{"formula": "tetragonal KNaPtSiTe4", "sg": "#140", "xc": "r2SCAN+rVV10", "net magnetic moment μ [μ_B/atom]": 0.00}
{"formula": "tetragonal Co12Cu2Fe15Ga3", "sg": "#115", "xc": "r2SCAN", "remark": "the magnetic order is undecided", "net magnetic moment μ [μ_B/atom]": 0.00}
{"formula": "rhombohedral Ba2BiO6Y", "sg": "#148", "xc": "PBEsol", "net magnetic moment μ [μ_B/atom]": 0.00}
{"formula": "BaAg23ZnNi7F48", "sg": "P-1", "xc": "r2SCAN+U", "remark": "the magnetic order is undecided", "net magnetic moment μ [μ_B/atom]": 0.09}
{"formula": "triclinic MnNa7O48Pr16Ru7Si", "sg": "#2", "xc": "r2SCAN+U", "remark": "4f moments left out; the magnetic order is undecided", "net magnetic moment μ [μ_B/atom]": 0.03}
{"formula": "monoclinic B2CaF8", "sg": "#14", "xc": "r2SCAN", "net magnetic moment μ [μ_B/atom]": 0.00}
{"formula": "KNi2Al2SbSi2O12", "sg": "C2", "xc": "r2SCAN+U", "net magnetic moment μ [μ_B/atom]": 0.00}
{"formula": "Y2C electride", "sg": "R-3m", "xc": "r2SCAN", "net magnetic moment μ [μ_B/atom]": 0.10}
{"formula": "orthorhombic AlAs2Cs2Li", "sg": "#51", "xc": "optB86b-vdW", "net magnetic moment μ [μ_B/atom]": 0.00}
{"formula": "tetragonal HoO4Pa", "sg": "#123", "xc": "r2SCAN", "remark": "4f moments left out", "net magnetic moment μ [μ_B/atom]": 0.00}
{"formula": "orthorhombic CsCu2S4V", "sg": "#17", "xc": "r2SCAN+rVV10", "net magnetic moment μ [μ_B/atom]": 0.00}
{"formula": "monoclinic Cu3Ni9V3Zn", "sg": "#11", "xc": "r2SCAN", "net magnetic moment μ [μ_B/atom]": 0.00}
{"formula": "tetragonal Se2Ta5", "sg": "#139", "xc": "r2SCAN+D4", "net magnetic moment μ [μ_B/atom]": 0.00}
{"formula": "triclinic Ag16B15BiO32", "sg": "#1", "xc": "r2SCANh", "net magnetic moment μ [μ_B/atom]": 0.00}
{"formula": "PbFCl-type FLaS", "xc": "r2SCAN", "net magnetic moment μ [μ_B/atom]": 0.00}
{"formula": "BaIr2In9", "sg": "P6/mmm", "xc": "r2SCAN", "net magnetic moment μ [μ_B/atom]": 0.00}
{"formula": "cubic Ga4P10Si9Te3", "sg": "#200", "xc": "r2SCAN+rVV10", "net magnetic moment μ [μ_B/atom]": 0.00}
{"formula": "trigonal MnO6PdTe", "sg": "#163", "xc": "HSE06", "net magnetic moment μ [μ_B/atom]": 0.00}
{"formula": "triclinic Ag4AtCd7CuIn4Se15", "sg": "#1", "xc": "HSEsol", "net magnetic moment μ [μ_B/atom]": 0.00}
{"formula": "monoclinic Nb8TaTe", "sg": "#14", "xc": "r2SCAN", "net magnetic moment μ [μ_B/atom]": 0.00}
{"formula": "SmTiO2N", "sg": "Pmc21", "xc": "r2SCAN", "remark": "4f moments left out", "net magnetic moment μ [μ_B/atom]": 0.00}
{"formula": "cubic La2O7Te2", "sg": "#227", "xc": "r2SCAN+rVV10", "net magnetic moment μ [μ_B/atom]": 0.00}
{"formula": "low-temperature covellite (CuS)", "xc": "r2SCAN", "net magnetic moment μ [μ_B/atom]": 0.00}
{"formula": "rhombohedral CrTe2Tl", "sg": "#166", "xc": "r2SCAN+rVV10", "net magnetic moment μ [μ_B/atom]": 0.77}
{"formula": "tetragonal C2LaRh", "sg": "#76", "xc": "r2SCAN", "net magnetic moment μ [μ_B/atom]": 0.00}
{"formula": "monoclinic Ge11O24Pt", "sg": "#15", "xc": "r2SCANh", "net magnetic moment μ [μ_B/atom]": 0.00}
{"formula": "Pr7AuV4O16(AsO4)4", "sg": "I-42m", "xc": "r2SCAN", "remark": "4f moments left out", "net magnetic moment μ [μ_B/atom]": 0.00}
{"formula": "trigonal As5Sn4Sr3", "sg": "#164", "xc": "r2SCAN+rVV10", "net magnetic moment μ [μ_B/atom]": 0.00}
{"formula": "monoclinic CeHfO4", "sg": "#15", "xc": "r2SCAN", "net magnetic moment μ [μ_B/atom]": 0.00}
{"formula": "Ac2C2N", "sg": "C2/m", "xc": "r2SCAN", "net magnetic moment μ [μ_B/atom]": 0.00}
{"formula": "rhombohedral Cu2Mo2Ni3O10", "sg": "#166", "xc": "r2SCAN+U", "net magnetic moment μ [μ_B/atom]": 0.00}
{"formula": "orthorhombic Ga12MgRu4", "sg": "#38", "xc": "r2SCAN", "net magnetic moment μ [μ_B/atom]": 0.00}